Computed values

At the HSE06 hybrid DFT level, Sc on Hf's site next to Ta on Hf's site in monoclinic HfO2 in P21/c (charge +1, spin 1/2, about C1 symmetry, nucleus: O with 2 Hf at 2.03 to 2.11 Å and 1 Sc at 2.05 Å, 2.77 Å from the atom with the most spin) shows a p-orbital spin population in the atom's PAW sphere of 0.032 electrons.
At the DFT (PBEsol) level, the band of the Si-O stretch of O bonded to Ga and Si (mixed with the Ga-O stretch of O bonded to Ga and Si; one mode per cell) at the reacting site before the step Ga-O-H* + HfCl4 → Ga-O-HfCl3* + HCl (earlier: GaMe3 binds at O-H and loses Me as CH4, then H2O replaces the grafted group's Me with OH, releasing CH4 (twice)) on α-cristobalite SiO2(101) surface with 4.9 single silanol groups per nm² (simulation cell of 1.6 nm²) (remark: not checked against measurements; another conformer than in r2SCAN+rVV10; rough, from few k-points) shows an IR intensity per cell summed over both in-plane directions of 190 km/mol.